{"compound": "triclinic AlHgLiS5Zn2", "space_group": "P1", "system": "P-for-S substitution (PS)", "method": "r2SCAN+rVV10, against HSE06's band edges", "defect's donor level, below the conduction-band bottom [eV]": 2.19, "defect's acceptor level, above the valence-band top [eV]": 1.01, "defect's deepest level, from the nearer band edge [eV]": 1.01, "peak energy of the acceptor's emission [eV]": 1.78, "defect's classical barrier to capture [eV]": 1.82}
{"compound": "trigonal Ag3As6La3LiMg2", "space_group": "P31m", "method": "DFT-PBEsol", "volume [Å³/atom]": 23}
{"compound": "Hf3SiC2", "space_group": "P63/mmc", "method": "DFT-r2SCAN", "density [g/cm³]": 11.20, "energy above competing phases [meV/atom]": 58, "cohesive energy [eV/atom]": 7.45, "states at Fermi level [per eV per atom]": 0.27}
{"compound": "hexagonal erbium nickel rhodium silicide (Er3NiRhSi4)", "space_group": "P-6", "method": "r2SCAN+rVV10", "remark": "4f moments left out", "magnetic moment [μB/atom]": 0.0}
{"compound": "cubic CsF6NaRbTl", "space_group": "F-43m", "method": "DFT-r2SCAN", "formation energy [eV/atom]": -2.7}
{"compound": "triclinic lead oxide (Pb12O17)", "space_group": "P1", "method": "DFT-r2SCAN", "remark": "with spin-orbit coupling", "energy above competing phases [meV/atom]": 31}
{"compound": "tetragonal aluminum fluoride (Al2F7)", "space_group": "I-4m2", "method": "DFT-r2SCAN", "magnetic moment [μB/atom]": 0.0}
{"compound": "monoclinic strontium aluminum oxide (SrAl4O7)", "space_group": "C2/c", "system": "(001)-oriented surface", "method": "DFT-r2SCAN", "surface energy [J/m2]": 1.5}
{"compound": "orthorhombic LaY2ScNi4 intermetallic", "space_group": "Pmm2", "method": "DFT-r2SCAN", "magnetic moment [μB/atom]": 0.0}
{"compound": "rhombohedral tungsten rhenium platinum carbide (W6Re2PtC7)", "space_group": "R-3m", "method": "DFT-r2SCAN", "volume [Å³/atom]": 11}
{"compound": "trigonal nickel iridium antimonide (NiIrSb2)", "space_group": "P-3m1", "method": "optB86b-vdW", "magnetic moment [μB/atom]": 0.0}
{"compound": "orthorhombic copper zinc oxide (CuZn2O3)", "space_group": "Imm2", "method": "DFT-r2SCAN", "formation energy [eV/atom]": -1.2}
{"compound": "orthorhombic beryllium zinc phosphide (BeZn5P4)", "space_group": "Pmmn", "method": "DFT-r2SCAN", "magnetic moment [μB/atom]": 0.0}
{"compound": "rhombohedral Ba3Ag4 intermetallic", "space_group": "R-3", "method": "r2SCAN+rVV10", "remark": "with most of the surface rearranged", "elongation of the equilibrium shape": 1.04, "flatness of the equilibrium shape": 1, "share of the equilibrium shape on its main form of face [%]": 31, "mean surface energy of the equilibrium shape [J/m²]": 0.57, "formation energy of a 5 nm particle [eV per atom]": -0.039, "sphericity of the equilibrium shape": 0.97}
{"compound": "trigonal lanthanum gold telluride (La6AuTe5)", "space_group": "P-3m1", "system": "(01-14)-oriented surface", "method": "RPBE", "adsorption energy of H by RPBE [eV]": -0.31}
{"compound": "orthorhombic potassium tantalum telluride (K3TaTe4)", "space_group": "Cmc21", "method": "r2SCAN+rVV10", "density [g/cm³]": 4.39, "energy above competing phases [meV/atom]": 11, "cohesive energy [eV/atom]": 3.57}